Calculated properties

Cl in-diffusion at Co/Si-terminated CoSi(100), Cl at 1.3 atoms/nm², initial state the most stable surface site, final state the most stable site 2.15–4.3 Å beneath the surface; r2SCAN+rVV10 on rescaled rev-vdW-DF2 geometries (remark: not checked against measurements; the slab may have a lower magnetic state; a lower route may have been missed; the saddle leads to a state with a displaced host atom); Ea (overall, without ZPE) 10.62 eV
HfZrO4 [Cmmm], Sr on Zr's site, with the pure elements as reservoirs; r2SCAN with HSE06 band edges (remark: not checked against measurements); formation energy for EF in the middle of the band gap 4.36 eV; thermodynamically stable charge state at EF = E_VBM + Eg/2 -2 e
amorphous In-Ga-Zn oxide (In:Ga:Zn = 3:2:1), In atom (bonded to 6 O; 3.93 Å from the defect) at interstitial H (charge -1; as a hydroxyl; nearest metals Ga at 2.4 Å, Ga at 2.5 Å, Zn at 2.5 Å, In at 2.7 Å and In at 2.7 Å); DFT (r2SCAN) (remark: not checked against measurements; a learned potential made the glass; it may ionize in a larger cell; metals trap two of the electrons, and in HSE06 such forms are almost never as stable as charge +1; without the cell's charged background, about 0.2 eV higher per unit of positive charge; with the core hole its sign may differ); initial-state contribution to the In 1s binding energy shift from the average over In atoms in the defect-free film 0.23 eV; initial-state chemical shift of the In 1s XPS binding energy from the same atom's defect-free value -0.10 eV
w-AlN, O-Hf pair (O_N–Hf_Al), charge +1, spin 1/2, about C1 symmetry, nucleus: Al with 3 N at 1.89 to 1.90 Å and 1 O at 2.02 Å, 2.97 Å from the atom with the most spin; r2SCAN on HSE06 geometries; ²⁷Al CQ 11.9 MHz; spin-up minus spin-down electron count in the atom's Voronoi cell 0.185 electrons
amorphous In-Ga-Zn-O (In:Ga:Zn = 4:1:1), O atom (bonded to 3 In and 1 Zn; 2.60 Å from the defect) at an O vacancy with one H 3.6 Å away (charge -1; as H on metal; the missing O was bonded to 2 In, 1 Ga and 1 Zn; the metals nearest to the vacant site are Zn at 1.8 Å, In at 1.8 Å, Zn at 2.5 Å, In at 2.7 Å and In at 3.5 Å); HSE06 on r2SCAN geometries (remark: such values missed their lab check; a learned potential made the glass; it may ionize in a larger cell; metals trap two of the electrons, and in HSE06 such forms are almost never as stable as charge +1); electric quadrupole coupling constant C_Q of the O-17 nucleus -3.42 MHz
gallium zinc oxide (amorphous, 5 Ga per 1 Zn), O atom (bonded to 2 Ga at 1.75 to 1.78 Å), defect-free, melt-quenched sample 5; r2SCAN with semicore states (remark: such values missed their lab check; a learned potential made the glass); electric quadrupole coupling constant C_Q of the O-17 nucleus 5.13 MHz
CH2CNCH adsorbed on the Co/Si-terminated CoSi2(110) surface; r2SCAN+rVV10//rev-vdW-DF2 (remark: the same calculation in rev-vdW-DF2 missed its lab check); formation energy taking CH4(g), NH3(g) and H2(g) as reference states 4.10 eV
H_i in the interfacial region of Al2O3 on Si(001), 0.5 Å into the amorphous Al2O3 from interface 1, the upper (001) face of Si against Al2O3, bonded to 1 O at charge +1, bonded to 1 Al at charge -1; hybrid DFT (HSE06) (remark: one site in one model; its rebonding leaves an atom further out short of a bond; this method missed its lab check); a_iso (29Si, atom with the most spin, q = 0) -199.9 MHz